Calculations on orthorhombic K₂PuCl₅ (Pnma) with r²SCAN+rVV10 shifted to the HSE06 gap yield a refractive index extrapolated to infinite wavelength of 1.69, an ion-clamped dielectric constant of 2.87, a n(589 nm) of 1.72, a Δn(λ → ∞) of 0.015, a Δn at 589 nm of 0.021 and an Abbe value of 44.
Calculations on cubic K₂TiAt₆ (Fm3̄m) with r²SCAN shifted to the HSE06 gap+SOC yield a refractive index extrapolated to infinite wavelength of 2.84, an ion-clamped dielectric constant of 8.05, a n(589 nm) of 2.13, a direct absorption edge (α = 1 μm⁻¹) of 1.17 eV, a computed absorption onset relative to the band gap of 0.05 eV and a direct absorption edge (α = 10 μm⁻¹) of 1.30 eV.
Calculations on rhombohedral CoSn(BO₃)₂ (R3̄) with r²SCAN+U shifted to the HSE06 gap yield a refractive index extrapolated to infinite wavelength of 1.83, an ion-clamped dielectric constant of 3.34, a n(589 nm) of 1.85, a Δn(λ → ∞) of 0.083, a Δn at 589 nm of 0.088 and an Abbe value of 50.
With r²SCAN shifted to the HSE06 gap, we obtain for monoclinic Cs₂U₂O₇ (C2/m) a refractive index extrapolated to infinite wavelength of 1.88, an ion-clamped dielectric constant of 3.55, a n(589 nm) of 1.93, a Δn(λ → ∞) of 0.103, a Δn at 589 nm of 0.100 and an Abbe value of 23.
With r²SCAN+rVV10 shifted to the HSE06 gap, we obtain for rhombohedral CsTlGa₂Br₈ (R3̄) a refractive index extrapolated to infinite wavelength of 1.85, an ion-clamped dielectric constant of 3.43, a n(589 nm) of 1.90, a Δn(λ → ∞) of 0.010, a Δn at 589 nm of 0.012 and an Abbe value of 26.
Calculations on K2IrF6 (P-3m1) with r²SCAN shifted to the HSE06 gap yield a refractive index extrapolated to infinite wavelength of 1.59, an ion-clamped dielectric constant of 2.53, a n(589 nm) of 1.64, a Δn(λ → ∞) of 0.047, a Δn at 589 nm of 0.132 and a direct absorption edge (α = 1 μm⁻¹) of 2.21 eV.
With r²SCAN shifted to the HSE06 gap, we obtain for wurtz-stannite Li₂CdSiS₄ a refractive index extrapolated to infinite wavelength of 2.11, an ion-clamped dielectric constant of 4.45, a n(589 nm) of 2.18, a Δn(λ → ∞) of 0.040, a Δn at 589 nm of 0.053 and an Abbe value of 22.
Calculations on monoclinic Na₃Y₂RhO₆ (C2/m) with r²SCAN shifted to the HSE06 gap yield a refractive index extrapolated to infinite wavelength of 1.95, an ion-clamped dielectric constant of 3.79, a n(589 nm) of 1.99, a Δn(λ → ∞) of 0.128, a Δn at 589 nm of 0.145 and an Abbe value of 26.
Calculations on monoclinic CaPb₂O₂Br₂ (C2/m) with r²SCAN+rVV10 shifted to the HSE06 gap yield a refractive index extrapolated to infinite wavelength of 2.11, an ion-clamped dielectric constant of 4.45, a n(589 nm) of 2.19, a Δn(λ → ∞) of 0.068, a Δn at 589 nm of 0.071 and an Abbe value of 19.
With r²SCAN+rVV10 shifted to the HSE06 gap, we obtain for monoclinic Tl₂Hg₃Te₄ (C2/c) a refractive index extrapolated to infinite wavelength of 3.53, an ion-clamped dielectric constant of 12.4, a n(589 nm) of 4.62, a Δn(λ → ∞) of 0.354, a Δn at 589 nm of 1.080 and a direct absorption edge (α = 1 μm⁻¹) of 1.61 eV.
Calculations on monoclinic Cs₂ThPu₃O₁₂ (C2/m) with r²SCAN shifted to the HSE06 gap yield a refractive index extrapolated to infinite wavelength of 2.11, an ion-clamped dielectric constant of 4.46, a n(589 nm) of 2.28, a Δn(λ → ∞) of 0.142, a Δn at 589 nm of 0.290 and a direct absorption edge (α = 1 μm⁻¹) of 2.37 eV.
Calculations on monoclinic Na₂Nb₃Cl₉ (C2/m) with r²SCAN shifted to the HSE06 gap yield a refractive index extrapolated to infinite wavelength of 2.45, an ion-clamped dielectric constant of 6.00, a n(589 nm) of 2.01, a Δn(λ → ∞) of 0.026, a Δn at 589 nm of 0.090 and a direct absorption edge (α = 1 μm⁻¹) of 1.49 eV.
Calculations on Li2SrZrO4 (I-42m) with r²SCAN shifted to the HSE06 gap yield a refractive index extrapolated to infinite wavelength of 1.84, an ion-clamped dielectric constant of 3.39, a n(589 nm) of 1.87, a Δn(λ → ∞) of 0.034, a Δn at 589 nm of 0.036 and an Abbe value of 44.
With r²SCAN+rVV10 shifted to the HSE06 gap, we obtain for triclinic C₁₅H₁₉CuN₃O₂ (P1̄) a refractive index extrapolated to infinite wavelength of 1.82, an ion-clamped dielectric constant of 3.32, a n(589 nm) of 1.89, a Δn(λ → ∞) of 0.393, a Δn at 589 nm of 0.460 and an Abbe value of 14.
Calculations on orthorhombic RbBa₂ReN₄ (Pmn2₁) with r²SCAN shifted to the HSE06 gap yield a refractive index extrapolated to infinite wavelength of 2.25, an ion-clamped dielectric constant of 5.08, a n(589 nm) of 2.36, a Δn(λ → ∞) of 0.033, a Δn at 589 nm of 0.040 and an Abbe value of 15.
Calculations on Na3PO4 (Pmn21) with r²SCAN shifted to the HSE06 gap yield a refractive index extrapolated to infinite wavelength of 1.48, an ion-clamped dielectric constant of 2.18, a n(589 nm) of 1.49, a Δn(λ → ∞) of 0.003, a Δn at 589 nm of 0.003 and an Abbe value of 67. In the lab, Na3PO4 (P-421c) shows a refractive index of 1.493 (at 589 nm, least principal value).
Calculations on tetragonal RbPbI₂F (P4/mmm) with r²SCAN shifted to the HSE06 gap+SOC yield a refractive index extrapolated to infinite wavelength of 2.26, an ion-clamped dielectric constant of 5.13, a n(589 nm) of 2.53, a Δn(λ → ∞) of 0.632, a Δn at 589 nm of 0.926 and a direct absorption edge (α = 1 μm⁻¹) of 1.15 eV.
With r²SCAN+rVV10 shifted to the HSE06 gap, we obtain for Pb(NH3)2Cl2 (C2/m) a refractive index extrapolated to infinite wavelength of 1.75, an ion-clamped dielectric constant of 3.07, a n(589 nm) of 1.80, a Δn(λ → ∞) of 0.098, a Δn at 589 nm of 0.110 and an Abbe value of 25.
Calculations on rhombohedral NaLi₂TlBr₆ (R3) with r²SCAN+rVV10 shifted to the HSE06 gap yield a refractive index extrapolated to infinite wavelength of 2.02, an ion-clamped dielectric constant of 4.10, a n(589 nm) of 2.18, a Δn(λ → ∞) of 0.017, a Δn at 589 nm of 0.020 and a direct absorption edge (α = 1 μm⁻¹) of 2.63 eV.
With r²SCAN shifted to the HSE06 gap, we obtain for orthorhombic Na₂LiVO₄ (Pmn2₁) a refractive index extrapolated to infinite wavelength of 1.74, an ion-clamped dielectric constant of 3.04, a n(589 nm) of 1.78, a Δn(λ → ∞) of 0.007, a Δn at 589 nm of 0.009 and an Abbe value of 30.
With r²SCAN+rVV10 shifted to the HSE06 gap, we obtain for triclinic C₁₂H₁₂CdCl₂N₂O₂ (P1̄) a refractive index extrapolated to infinite wavelength of 1.85, an ion-clamped dielectric constant of 3.44, a n(589 nm) of 1.91, a Δn(λ → ∞) of 0.379, a Δn at 589 nm of 0.458 and an Abbe value of 18.
With r²SCAN shifted to the HSE06 gap, we obtain for orthorhombic MgInAlS₄ (Imma) a refractive index extrapolated to infinite wavelength of 2.36, an ion-clamped dielectric constant of 5.56, a n(589 nm) of 2.48, a Δn(λ → ∞) of 0.018, a Δn at 589 nm of 0.032 and a direct absorption edge (α = 1 μm⁻¹) of 2.66 eV.
With r²SCAN+rVV10 shifted to the HSE06 gap, we obtain for monoclinic Ba₂SiS₄ (P2₁/m) a refractive index extrapolated to infinite wavelength of 2.16, an ion-clamped dielectric constant of 4.69, a n(589 nm) of 2.24, a Δn(λ → ∞) of 0.038, a Δn at 589 nm of 0.041 and an Abbe value of 22.
Calculations on alpha-CdIn₂Se₄ with r²SCAN+rVV10 shifted to the HSE06 gap yield a refractive index extrapolated to infinite wavelength of 2.57, an ion-clamped dielectric constant of 6.62, a n(589 nm) of 2.88, a Δn(λ → ∞) of 0.023, a Δn at 589 nm of 0.068 and a direct absorption edge (α = 1 μm⁻¹) of 1.87 eV.
With r²SCAN shifted to the HSE06 gap, we obtain for cubic Ba₂GdNpO₆ (Fm3̄m) a refractive index extrapolated to infinite wavelength of 1.98, an ion-clamped dielectric constant of 3.93, a n(589 nm) of 2.02, an Abbe value of 35, a direct absorption edge (α = 1 μm⁻¹) of 3.53 eV and a computed absorption onset relative to the band gap of 0.48 eV.
With r²SCAN shifted to the HSE06 gap, we obtain for monoclinic Rb₃LuF₆ (C2/m) a refractive index extrapolated to infinite wavelength of 1.41, an ion-clamped dielectric constant of 1.99, a n(589 nm) of 1.41, a Δn(λ → ∞) of 0.002, a Δn at 589 nm of 0.002 and an Abbe value of 110.
Calculations on triclinic C₆H₁₁Cd₂Cl₅N₂O₃ (P1̄) with r²SCAN+rVV10 shifted to the HSE06 gap yield a refractive index extrapolated to infinite wavelength of 1.71, an ion-clamped dielectric constant of 2.93, a n(589 nm) of 1.74, a Δn(λ → ∞) of 0.088, a Δn at 589 nm of 0.095 and an Abbe value of 41.
With r²SCAN+rVV10 shifted to the HSE06 gap, we obtain for cubic Fr₂PdCl₆ (Fm3̄m) a refractive index extrapolated to infinite wavelength of 1.98, an ion-clamped dielectric constant of 3.94, a n(589 nm) of 2.12, a direct absorption edge (α = 1 μm⁻¹) of 2.94 eV, a computed absorption onset relative to the band gap of 0.35 eV and a direct absorption edge (α = 10 μm⁻¹) of 3.09 eV.
Calculations on Tutton salt K₂Zn(SeO₄)₂·6H₂O with r²SCAN shifted to the HSE06 gap yield a refractive index extrapolated to infinite wavelength of 1.55, an ion-clamped dielectric constant of 2.39, a n(589 nm) of 1.56, a Δn(λ → ∞) of 0.011, a Δn at 589 nm of 0.011 and an Abbe value of 64. Experiment gives it a size of the birefringence of 0.0214 (monoclinic Tutton's salt, single crystal, at 589 nm).
With r²SCAN+rVV10 shifted to the HSE06 gap, we obtain for monoclinic KCuCdS₂ (P2/c) a refractive index extrapolated to infinite wavelength of 2.16, an ion-clamped dielectric constant of 4.66, a n(589 nm) of 2.26, a Δn(λ → ∞) of 0.050, a Δn at 589 nm of 0.069 and an Abbe value of 16.
Calculations on tetragonal Cs₂(N₃)Br (P4/mbm) with r²SCAN+rVV10 shifted to the HSE06 gap yield a refractive index extrapolated to infinite wavelength of 1.74, an ion-clamped dielectric constant of 3.04, a n(589 nm) of 1.78, a Δn(λ → ∞) of 0.172, a Δn at 589 nm of 0.191 and an Abbe value of 33.
Calculations on monoclinic K₂Al(CO₃)(PO₄) (P2₁/m) with r²SCAN shifted to the HSE06 gap yield a refractive index extrapolated to infinite wavelength of 1.53, an ion-clamped dielectric constant of 2.33, a n(589 nm) of 1.54, a Δn(λ → ∞) of 0.065, a Δn at 589 nm of 0.068 and an Abbe value of 80.